Simulation summary

Mg-doped monoclinic HfO<sub>2</sub> (P21/c) with Mg on 3.12% of cation sites and charge-compensating vacancies on 1.56% of O sites (clamped to the polar phase's (111) plane at -3% biaxial strain, in its own lowest orientation, one quasi-random Hf31MgO63 cell) was studied in DFT-r2SCAN (remark: not checked against measurements; the monoclinic phase is strongly distorted), where its smallest of the three pseudocubic lattice parameters equals 5.018 Å, its middle pseudocubic lattice parameter equals 5.138 Å and its maximum pseudocubic lattice parameter equals 5.332 Å.
Ce-doped m-HfO<sub>2</sub> (P21/c), 6.25 cat% Ce (clamped to the polar phase's (111) plane at -2% biaxial strain, in its own lowest orientation, one quasi-random Hf30Ce2O64 cell) was studied in DFT-r2SCAN (remark: not checked against measurements; the monoclinic phase is strongly distorted), where its smallest of the three pseudocubic lattice parameters equals 5.053 Å, its middle pseudocubic lattice parameter equals 5.175 Å and its maximum pseudocubic lattice parameter equals 5.376 Å.
non-polar orthorhombic (Pbcn) HfO2 with Al on 6.25% of the cation sites and compensating vacancies on 1.56% of the O sites, with the dopants filling adjacent cation planes in turn, normal to the polar phase's c axis (stress-free, Hf30Al2O63 cell) was studied in r²SCAN+rVV10 (remark: not checked against measurements), where its smallest of the three pseudocubic lattice parameters equals 4.879 Å, its middle pseudocubic lattice parameter equals 5.178 Å and its maximum pseudocubic lattice parameter equals 5.685 Å.
Ce-doped m-ZrO<sub>2</sub> (P21/c), 6.25 cat% Ce (clamped to the polar phase's (001) plane at +1% biaxial strain, in its own lowest orientation, one quasi-random Zr30Ce2O64 cell) was studied in DFT (LDA) (remark: not checked against measurements), where its smallest of the three pseudocubic lattice parameters equals 5.094 Å, its middle pseudocubic lattice parameter equals 5.217 Å and its maximum pseudocubic lattice parameter equals 5.281 Å.
antipolar orthorhombic (Pbca) Hf0.5Zr0.5O2 with Al on 6.25% of the cation sites and compensating vacancies on 1.56% of the O sites (clamped to the polar phase's (001) plane at 0% biaxial strain, in its own lowest orientation, one quasi-random Hf15Zr15Al2O63 cell) was studied in DFT (LDA) (remark: not checked against measurements), where its smallest of the three pseudocubic lattice parameters equals 4.959 Å, its middle pseudocubic lattice parameter equals 4.977 Å and its maximum pseudocubic lattice parameter equals 5.179 Å.
Within DFT-r2SCAN, Cd-doped monoclinic ZrO<sub>2</sub> (P21/c) with Cd on 6.25% of cation sites and charge-compensating vacancies on 3.12% of O sites (stress-free, one quasi-random Zr30Cd2O62 cell) (remark: not checked against measurements) is found to have a smallest of the three pseudocubic lattice parameters of 5.173 Å, a middle pseudocubic lattice parameter of 5.206 Å and a maximum pseudocubic lattice parameter of 5.352 Å.
Within DFT-r2SCAN, (Al, Sc)-codoped Pbcn HfO<sub>2</sub> with 6.25% Al and 6.25% Sc on the cation sublattice and 3.12% compensating vacancies on the O sublattice (stress-free, one quasi-random Hf28Al2Sc2O62 cell) (remark: not checked against measurements) is found to have a smallest of the three pseudocubic lattice parameters of 4.906 Å, a middle pseudocubic lattice parameter of 5.189 Å and a maximum pseudocubic lattice parameter of 5.674 Å.
P21/c HfO<sub>2</sub> with 12.5% of the cations replaced by La and 12.5% by Nb (stress-free, one quasi-random Hf24La4Nb4O64 cell) was studied in r²SCAN+rVV10 (remark: not checked against measurements), where its smallest of the three pseudocubic lattice parameters equals 5.168 Å, its middle pseudocubic lattice parameter equals 5.214 Å and its maximum pseudocubic lattice parameter equals 5.379 Å.
Within r²SCAN+rVV10, tetragonal (P42/nmc) ZrO<sub>2</sub>:Li with Li at a cation-site fraction of 6.25% and compensating V_O at an O-site fraction of 4.69% (stress-free, one quasi-random Zr30Li2O61 cell) (remark: not checked against measurements) is found to have a smallest of the three pseudocubic lattice parameters of 5.090 Å, a middle pseudocubic lattice parameter of 5.091 Å and a maximum pseudocubic lattice parameter of 5.147 Å.
Ga-doped monoclinic Hf<sub>0.5</sub>Zr<sub>0.5</sub>O<sub>2</sub> (P21/c) with Ga on 6.25% of cation sites and charge-compensating vacancies on 1.56% of O sites (clamped to the polar phase's (111) plane at -2% biaxial strain, in its own lowest orientation, one quasi-random Hf15Zr15Ga2O63 cell) was studied in DFT-PBEsol (remark: not checked against measurements; the monoclinic phase is strongly distorted), where its smallest of the three pseudocubic lattice parameters equals 5.029 Å, its middle pseudocubic lattice parameter equals 5.150 Å and its maximum pseudocubic lattice parameter equals 5.324 Å.
tetragonal (P42/nmc) Hf<sub>0.5</sub>Zr<sub>0.5</sub>O<sub>2</sub>:Lu with Lu at a cation-site fraction of 6.25% and compensating V_O at an O-site fraction of 1.56% (clamped to the polar phase's (001) plane at -2% biaxial strain, in its own lowest orientation, one quasi-random Hf15Zr15Lu2O63 cell) was studied in DFT-PBEsol (remark: not checked against measurements), where its smallest of the three pseudocubic lattice parameters equals 4.944 Å, its middle pseudocubic lattice parameter equals 5.110 Å and its maximum pseudocubic lattice parameter equals 5.143 Å.
Within DFT-r2SCAN, monoclinic (P21/c) HfO2 with In on 6.25% of the cation sites and compensating vacancies on 1.56% of the O sites (stress-free, one quasi-random Hf30In2O63 cell) (remark: not checked against measurements) is found to have a smallest of the three pseudocubic lattice parameters of 5.127 Å, a middle pseudocubic lattice parameter of 5.180 Å and a maximum pseudocubic lattice parameter of 5.305 Å.
monoclinic (P21/c) ZrO2 with Y on 12.5% of the cation sites and W on 6.25% of the cation sites (stress-free, one quasi-random Zr26Y4W2O64 cell) was studied in r²SCAN+rVV10 (remark: not checked against measurements), where its smallest of the three pseudocubic lattice parameters equals 5.149 Å, its middle pseudocubic lattice parameter equals 5.252 Å and its maximum pseudocubic lattice parameter equals 5.289 Å.
Within DFT-HSE06, monoclinic (P21/c) Hf0.5Zr0.5O2 with Cr on 18.8% of the cation sites and compensating vacancies on 4.69% of the O sites (stress-free, one quasi-random Hf13Zr13Cr6O61 cell) (remark: not checked against measurements) is found to have a smallest of the three pseudocubic lattice parameters of 5.106 Å, a middle pseudocubic lattice parameter of 5.115 Å and a maximum pseudocubic lattice parameter of 5.273 Å.
Within r²SCAN+rVV10, Ti-doped m-ZrO<sub>2</sub> (P21/c), 37.5 cat% Ti (stress-free, one quasi-random Zr20Ti12O64 cell) (remark: not checked against measurements) is found to have a smallest of the three pseudocubic lattice parameters of 5.022 Å, a middle pseudocubic lattice parameter of 5.073 Å and a maximum pseudocubic lattice parameter of 5.263 Å.
Within r²SCAN+rVV10, Hf<sub>0.5</sub>Zr<sub>0.5</sub>O<sub>2</sub> + 12.5 at.% Lu + 12.5 at.% Ta (cation basis), orthorhombic Pbca, antipolar (stress-free, one quasi-random Hf12Zr12Lu4Ta4O64 cell) (remark: not checked against measurements) is found to have a smallest of the three pseudocubic lattice parameters of 5.013 Å, a middle pseudocubic lattice parameter of 5.072 Å and a maximum pseudocubic lattice parameter of 5.235 Å.